We ran DFT (r2SCAN) on an O atom (bonded to 3 In and 1 Zn; 2.79 Å from the defect) at interstitial H (charge +1; as a hydroxyl; nearest metals Zn at 2.3 Å, Zn at 2.4 Å, Zn at 2.6 Å, In at 2.8 Å and Zn at 3.0 Å) in amorphous In-Ga-Zn oxide (In:Ga:Zn = 5:1:3) (remark: not checked against measurements; a learned potential made the glass; without the cell's charged background, about 0.2 eV higher per unit of positive charge; with the core hole its sign may differ) and found that its initial-state contribution to the O 1s binding energy shift from the average over O atoms in the defect-free film is 0.21 eV and its ΔE_B(O 1s, initial state) with respect to the same site in the defect-free cell is 0.19 eV.
When the Ia-3 phase of In2O3 with phosphorus incorporated at 3.12% of its indium sites (9.5×10²⁰ dopants per cm³) (supercell with periodic neutral dopants, first shell 6 O, lattice vectors of the undoped host (r2SCAN), local symmetry 2) is calculated with DFT (r2SCAN) (remark: the same calculation in HSE06 missed its lab check), the SOC-induced change in the optical effective mass (undoped host, rigid-band approximation, same electron concentration) is 0.0 %.
We ran r²SCAN ΔSCF on r²SCAN+rVV10 geometries on an O atom (bonded to C, and to 3 Ta of the surface) of intact adsorbed HCOOH on bare Ta(110) (coverage 0.81 per nm²) and found that its O 1s core-level binding energy relative to E_F (calibrated against one experimental peak) is 532.18 eV.
We ran r²SCAN on HSE06 geometries on a Sr–C defect pair (Sr_Zr–C_O) in monoclinic zirconium(IV) oxide (P21/c) (charge -1, spin 1/2, on the O site with 3 Zr at a mean 2.09 Å, about C1 symmetry, nucleus: Zr with 6 O at 2.04 to 2.32 Å and 1 C at 2.27 Å, 2.27 Å from the atom with the most spin) (remark: the isotropic part is numerically unsure by about 3 MHz; the isotropic part lacks core polarization; in a test radical the isotropic part was over 25% off the all-electron value) and found that its isotropic hyperfine parameter a for zirconium-91 is 15.9 MHz.
We ran hybrid DFT (HSE06) on a Sc–F defect pair (Sc_Hf–F_O) in m-hafnium(IV) oxide (ground-state structure at each charge state q) (remark: the supercell may bias an open shell's anisotropy; not checked against measurements) and found that its lowest eigenvalue of the elastic dipole tensor in charge state +1, with the Fermi level at the VBM (positive for lattice expansion) is 0.2 eV, its second-largest principal value of the elastic dipole tensor P_ij at q = +1 with the Fermi level at the valence band edge (positive sign for expansion) is 1.0 eV and its highest principal component of the elastic dipole tensor, P_max (charge state +1, Fermi level at the valence band maximum, positive for expansion of the host) is 1.8 eV.
We ran PBEsol at r²SCAN's lattice on N on O's site next to Si on La's site in hexagonal La2O3 (P-3m1) (charge -2, at a 6-fold site of O, C1 but nearly Cs symmetry, local vibrational mode: the 2nd highest of 3, mainly a stretch of O-Si) (remark: its lab check passed, but had no case like this) and found that its harm. freq. is 577 cm-1.
When a Li–N defect pair (Li_i–N_O) in zinc monoxide (charge +1, spin 1/2, about Cs symmetry, nucleus: O with 1 Li at 1.92 Å and 4 Zn at 2.02 to 2.08 Å, 3.03 Å from the atom with the most spin, mean of 2 alike) is calculated with r²SCAN on HSE06 geometries (remark: in a test radical the isotropic part was over 25% off the all-electron value), the ¹⁷O Fermi contact term is -5.99 MHz and the A_dip(¹⁷O) (A∥ = A_iso + 2A_dip) is -4.05 MHz.
When the reaction Ga-O + HF → Ga-F + H-O of one molecule with one Ga-O bond in non-crystalline Ga2O3 (attack on Ga bonded to 4 O, cleaving one 1.78 Å bond to O that bridges 2 Ga at 140°, site chosen for low product energy) is calculated with PBE0-D3(BJ) on r²SCAN+rVV10 geometries (remark: the same calculation in r2SCAN+rVV10 missed its lab check on reaction energies; a learned potential made the glass; other bonds change too; the search is unsure in glasses with a metal; the molecule falls apart with no barrier; the attacked bond doesn't fully break), the ΔE_rxn (vs. free molecule + empty glass, negative = favourable) is -1.62 eV.
When Re ad-cluster of 2 atoms on Rh(111) (lowest-energy flat-lying configuration) is calculated with DFT-PBEsol, the shortest Re-Re bond length in the cluster is 2.29 angstrom, the distance to the nearest surface Rh atom is 2.32 angstrom, the Σq_Bader over the cluster atoms is 0.57 e, the net Hirshfeld spin moment of the cluster is 0.0 Bohr magnetons and the binding energy of the cluster to the surface, relative to the free cluster in the same frozen geometry (positive if bound) is 9.29 eV.
When SiMe3Cl adsorbed on fluorinated MgO(111), with 13.1 bridging F per nm² (coverage 1.09 per nm², intact) is calculated with r²SCAN+rVV10 (remark: not checked against measurements), the adsorption energy E_ads (negative = exothermic) is -0.30 eV.
When a vacancy–N defect pair (V_P–N_P) in indium monophosphide (ground-state structure at each charge state q) is calculated with DFT (r2SCAN) (remark: one charge would lose its carrier to a band), the (3+/1+) CTL above the VBM is -0.04 eV, the pressure derivative of the (+3/+1) level position above the valence-band maximum is -112 meV/GPa and the pressure coefficient of the (+3/+1) transition level relative to the conduction band, as depth below the CBM is 197 meV/GPa.
When a Se–Sb defect pair (Se_Si–Sb_Si) in elemental silicon (charge 0, spin 1/2, about C3v symmetry, nucleus: Si with 4 Si at 2.35 to 2.36 Å, 3.86 Å from the atom with the most spin, mean of 3 alike) is calculated with PBEsol on HSE06 geometries (remark: probably depends on the cell's size), the local spin population from Voronoi analysis is 0.010 electrons.
We ran HISS on substitutional Sn on the Hf site in hafnium(IV) silicate (I41/amd) (N↑ − N↓ equivalent to 0 μB at q = 0 and 1 μB at q = -1) (remark: one charge is never the lowest (negative U); this method missed its lab check) and found that its acceptor ionization energy (0/1-) is 6.00 eV and its (0/1-) CTL below the CBM is 2.21 eV.
When the reaction Al* + F* + CH3COOH(g) → Al(CH3COO)* + HF(g) at a top Al atom (originally bonded to 5 F) on α-AlF3(01-12) at its fivefold-coordinated site (1.92 nm² surface cell) is calculated with RPBE//r²SCAN+rVV10 (remark: not checked against measurements), the ΔE of ligand uptake is -0.57 eV.
We ran DFT (r2SCAN) on calcium-doped ZrO2 in the polar Pca2_1 phase, Ca on 6.25% of cation sites with compensating V_O on 3.12% of O sites ((111) film, biaxial strain ε = 0%, one Zr30Ca2O62 quasirandom cell, lowest-lying unconstrained +P to −P path found, 32 f.u.) (remark: not checked against measurements; the polar phase is strongly distorted) and found that its transition-state energy for polarization switching, relative to the initial polar state is 55.7 meV per formula unit.
When an O atom (bonded to 4 Zn at 1.87 to 2.03 Å) in amorphous In-Ga-Zn oxide (In:Ga:Zn = 1:3:6) (defect-free, quenched sample 5) is calculated with r²SCAN with semicore states (remark: such values missed their lab check; a learned potential made the glass), the ¹⁷O C_Q is -2.36 MHz.
When the reaction Si2H6* → SiH3SiH2* + H* on Si-terminated PtSi(011) (axes b < a < c) precovered with 15.8 Si per nm² (1.58 nm² cell) is calculated with r²SCAN+rVV10//rev-vdW-DF2 (remark: the same calculation in rev-vdW-DF2 missed its lab check on clean surfaces' barriers; the search may have missed a lower arrangement of the layer), the barrier height from the adsorbed reactant to the transition state is 0.65 eV and the energy of the activated complex relative to the reactant in the gas phase is 0.25 eV.
We ran r²SCAN+rVV10//rev-vdW-DF2 on Ni(Me-amd)2 adsorbed on Ni/Si-terminated NiSi(111) precovered with 3.9 I per nm² (1.54 nm² cell, Me-amd: N,N'-dimethylacetamidinate) (remark: the same calculation in rev-vdW-DF2 missed its lab check on clean surfaces; the surface itself rearranges; the layer rearranges into a higher form than its reference, and a lower one may exist; an adsorbed state may be short-lived; it may split as it lands) and found that its E_ads (negative if bound) is -3.96 eV and its shift in adsorption energy vs. the clean surface (positive if weaker) is 1.37 eV.
We ran DFT (r2SCAN) on interstitial Al in α-quartz GeO2 (P3121) (in the lowest form on its migration path) (remark: a rival form or path lies close; not checked against measurements) and found that its lowest eigenvalue of the elastic dipole tensor in charge state +3, with the Fermi level at the VBM (positive for lattice expansion) is -1.6 eV, its second-largest principal value of the elastic dipole tensor P_ij at q = +3 with the Fermi level at the valence band edge (positive sign for expansion) is -0.3 eV and its highest principal component of the elastic dipole tensor, P_max (charge state +3, Fermi level at the valence band maximum, positive for expansion of the host) is 3.0 eV.
We ran DD-PBE0 on HSE06 geometries on substitutional Na on the Al site in sapphire (aluminum(III) oxide) (charge -1, spin 1/2, about C1 symmetry, nucleus: Al with 6 O at 1.78 to 2.03 Å, 1.96 Å from the atom with the most spin) (remark: the isotropic part lacks core polarization) and found that its ²⁷Al Fermi contact coupling A_iso is -15.8 MHz and its axial part b of the aluminum-27 hyperfine interaction (A∥ = A_iso + 2b) is 0.92 MHz.
When substitutional S on the O site in ordered Hf0.5Zr0.5O2 (Pc) (O position, neighbour shell 2 Hf + 1 Zr averaging 2.11 Å, spin moment 0 μB at q = +4, 1 μB at q = +3, metastable at q = +4) is calculated with DD-r²SCAN (remark: it has rearranged away from the named sites; one charge is never the lowest (negative U)), the ΔQ in the one-dimensional configuration coordinate diagram (+4/+3) is 3.68 amu^½ Å and the maximum ionic displacement between the +4 and +3 charge states is 0.27 angstrom.
We ran RPBE//rev-vdW-DF2 on the reaction HCOOH* → HCOO* + H* on Ir(211) precovered with 1.6 (EtCp) per nm² (1.82 nm² cell) and found that its barrier height from the adsorbed reactant to the transition state is 0.07 eV and its transition-state energy relative to the separately adsorbed products is 1.25 eV.
When N2 adsorbed on Ru(0001) precovered with 1.3 dmbd per nm² (1.59 nm² cell, dmbd: 2,3-dimethylbutadiene) is calculated with rev-vdW-DF2, the net charge of the adsorbed species by Bader analysis is -0.32 e, the change in work function due to adsorption is 0.20 eV and the top harmonic vibrational frequency of the adsorbed species is 2068 cm-1.
We ran rev-vdW-DF2 on Ag_Mo defect 1.2 Å beneath the Si-terminated hexagonal MoSi2(10-11) surface (Ag displaced from the lattice site after relaxation) (remark: this method missed its lab check on pure metals) and found that its formation energy of substitutional Ag on the Mo site (referenced to the elemental solids) is 1.85 eV and its E_seg (vs. equivalent site 4.6 Å deep, negative when this site is preferred) is -1.50 eV.
We ran BEEF-vdW on rescaled rev-vdW-DF2 geometries on substitutional Zr at the Si site 3.0 Å below the Co/Si-terminated CoSi(100) surface (remark: the same calculation in rev-vdW-DF2 missed its lab check on pure metals; the clean slab may be magnetic) and found that its formation energy of substitutional Zr on the Si site (referenced to the elemental solids) is 1.25 eV.
When a Ga atom (bonded to 4 O; 3.59 Å from the defect) at two interstitial H from a split H2 (charge 0; as one H on metal and a hydroxyl; the metals nearest to either H are In at 1.9 Å, In at 2.4 Å, Ga at 2.4 Å, In at 2.5 Å and In at 2.9 Å) in amorphous ternary oxide containing indium and gallium in a mole ratio of 3 to 1 is calculated with DFT (r2SCAN) (remark: such values missed their lab check; a learned potential made the glass; the sign means little, as η is near 1), the gallium-71 quadrupolar coupling C_Q is 20.6 MHz and the EFG asymmetry parameter η is 0.95.
When an Y–Y defect pair (Y_Zr–Y_Zr) in zircon (ZrSiO4) (ground-state structure at each charge state q) is calculated with HSEsol (remark: the supercell may bias an open shell's anisotropy; not checked against measurements), the lowest eigenvalue of the elastic dipole tensor in charge state -1, with the Fermi level at the VBM (positive for lattice expansion) is 22.5 eV, the second-largest principal value of the elastic dipole tensor P_ij at q = -1 with the Fermi level at the valence band edge (positive sign for expansion) is 25.2 eV and the highest principal component of the elastic dipole tensor, P_max (charge state -1, Fermi level at the valence band maximum, positive for expansion of the host) is 26.1 eV.
We ran HSE06 on r²SCAN geometries on an O atom (bonded to 1 In, 1 Ga and 1 Zn; 2.02 Å from the defect) at interstitial H (charge +1; as a hydroxyl; nearest metals Ga at 2.4 Å, Zn at 2.5 Å, In at 2.6 Å, In at 3.1 Å and Zn at 3.1 Å) in a-InGaZnO4 (cooling rate 3 K/ps) (remark: such values missed their lab check; a learned potential made the glass) and found that its ¹⁷O C_Q is 5.29 MHz.
When an O atom (bonded to 1 In and 2 Ga at 1.83 to 2.27 Å) in amorphous ternary oxide containing indium and gallium in a mole ratio of 2 to 1 (no defects, quench #7) is calculated with LAK on r²SCAN geometries (remark: such values missed their lab check; a learned potential made the glass), the ¹⁷O C_Q is 5.03 MHz.
We ran RPBE//rev-vdW-DF2 on the reaction Hf(HN(CH3)2)(N(CH3)2)2(NH2)* → Hf(N(CH3)2)2(NH2)* + HN(CH3)2* on Hf/N-terminated HfN(100) (remark: the barrier may be far too high, as the top wasn't joined to the reactant; no saddle, as the path falls straight to the products) and found that its energy of the highest point on the proposed path relative to the adsorbed reactant is 0.42 eV.
When an In atom (bonded to 6 O at 2.10 to 2.36 Å) in amorphous ternary oxide containing indium and zinc in a mole ratio of 1 to 3 (no defects, quench #7) is calculated with LAK on r²SCAN geometries (remark: such values missed their lab check, which had only other elements; a learned potential made the glass), the nuclear quadrupole interaction constant C_Q(¹¹⁵In) is -177 MHz.
We ran ωB97X-D3(BJ) on the post-reactive complex for MoH(O)2F + SiH4 → MoH2(O)2 + SiH3F (ligand exchange, gas phase) (calculated as a singlet) and found that its entropy relative to the separated reactants at 298 K and 1 bar is -121.6 J/(mol K) and its Hirshfeld charge of the first reactant fragment is -0.15 e.